At the r2SCAN+SOC level, tetragonal NbW<sub>4</sub>Mo<sub>5</sub> (101) in P4/mmm, #123 (9.3 Å thick film) shows a surface energy σ of 3.7 J/m^2.

According to HSE06 hybrid DFT, the (110) surface of TaRuO4 in I41md (9.6 Å film) (remark: doubtful: it includes the strain energy of another functional's geometry) has a surface energy σ of 1.4 J/m^2.

According to DFT-LDA, orthorhombic PbSbO<sub>2</sub>I (100) in Cmcm, #63 (11.5 Å thick film) (remark: doubtful: it includes the strain energy of another functional's geometry) has a surface energy σ of 0.6 J/m^2.

At the DFT (PBEsol) level, monoclinic ordered Hg<sub>0.4</sub>Zn<sub>0.6</sub>Se<sub>0.6</sub>Te<sub>0.4</sub> (010) in Cm, #8 (6.3 Å thick film) shows a surface energy σ of 0.3 J/m^2.

At the HISS level, orthorhombic ordered Cd<sub>0.75</sub>Hg<sub>0.25</sub>Se (010) in Pmn2<sub>1</sub>, #31 (14.9 Å thick film) (remark: doubtful: it includes the strain energy of another functional's geometry) shows a surface energy σ of 0.3 J/m^2.

At the mBEEF level, orthorhombic ScZnIn<sub>2</sub> (001) in Cmcm, #63 (9.9 Å thick film) (remark: doubtful: it includes the strain energy of another functional's geometry) shows a surface energy σ of 0.8 J/m^2.

At the r2SCAN meta-GGA level, tetragonal MoCo<sub>2</sub>Al (110) in P4/mmm, #123 (3.8 Å thick film) shows a surface energy σ of 2.8 J/m^2.

According to SevenNet-l3i5 (machine-learned potential), trigonal ordered Zr<sub>0.5</sub>Ti<sub>0.5</sub>As (11-20) in P-3m1, #164 (9.2 Å thick film) has a surface energy σ of 1.2 J/m^2.

According to PET-MAD-S 1.6+D3(BJ) (machine-learned potential), the (11-20) surface of Li2BaCaP2 in P-3m1 (6.6 Å film) has a surface energy σ of 1.0 J/m^2.

At the r2SCAN meta-GGA level, hexagonal SrPdP (11-20) in P-6m2, #187 (8.2 Å thick film) shows a surface energy σ of 1.1 J/m^2.

According to rVV10, the (010) surface of SnGe4Te5 in Cm (4.2 Å film) (remark: doubtful: it includes the strain energy of another functional's geometry) has a surface energy σ of 0.3 J/m^2.

According to DFT (PBEsol), a (010) slab of orthorhombic UAs<sub>2</sub> (uranium diarsenide) in Pnma, #62 (7.6 Å thick film) has a surface energy σ of 1.3 J/m^2.

According to DFT (PBEsol), tetragonal Ir<sub>2</sub>ZnGa (110) in P4/mmm, #123 (8.5 Å thick film) has a surface energy σ of 2.1 J/m^2.

At the WC level, cubic Nb<sub>2</sub>VMo (110) in F-43m, #216 (8.9 Å thick film) (remark: doubtful: it includes the strain energy of another functional's geometry) shows a surface energy σ of 2.6 J/m^2.

At the DFT (PBEsol) level, cubic HfTiMoNi (110) in F-43m, #216 (8.8 Å thick film) shows a surface energy σ of 2.3 J/m^2.

According to r2SCAN meta-GGA, triclinic CsHS<sub>2</sub>O<sub>7</sub> (001) in P-1, #2 (8.6 Å thick film) has a surface energy σ of 0.2 J/m^2.

At the HSE06 hybrid DFT level, monoclinic Ca<sub>2</sub>MnBiO<sub>6</sub> (010) in C2/m, #12 (5.6 Å thick film) (remark: not the ground state; doubtful: it includes the strain energy of another functional's geometry) shows a surface energy σ of 0.7 J/m^2.

According to PET-OMat-S (machine-learned potential), the (100) surface of NiAgZn4 in C2/m (8.6 Å film) has a surface energy σ of 0.8 J/m^2.

According to HSE06 hybrid DFT, a (100) slab of orthorhombic ZnSiO<sub>3</sub> (zinc metasilicate) in Pnma, #62 (9.8 Å thick film) has a surface energy σ of 1.0 J/m^2.

At the r2SCAN+SOC level, orthorhombic TaW<sub>5</sub>Mo (010) in Fmm2, #42 (11.2 Å thick film) (remark: doubtful: it includes the strain energy of another functional's geometry) shows a surface energy σ of 3.3 J/m^2.

At the r2SCAN meta-GGA level, tetragonal Zr<sub>5</sub>RuFe<sub>4</sub> (110) in P4/mmm, #123 (6.7 Å thick film) (remark: doubtful) shows a surface energy σ of 1.9 J/m^2.

According to DFT-LDA, monoclinic Ca<sub>2</sub>Zr<sub>3</sub>O<sub>8</sub> (100) in C2/m, #12 (15.7 Å thick film) (remark: doubtful: it includes the strain energy of another functional's geometry) has a surface energy σ of 0.9 J/m^2.

According to rev-vdW-DF2, monoclinic Mg<sub>2</sub>ZnTe<sub>3</sub> (010) in Cc, #9 (6.7 Å thick film) (remark: doubtful: it includes the strain energy of another functional's geometry) has a surface energy σ of 0.4 J/m^2.

At the r2SCAN+SOC level, cubic Ba<sub>6</sub>Sr<sub>2</sub>Pd (111) in Fm-3m, #225 (14.4 Å thick film) shows a surface energy σ of 0.3 J/m^2.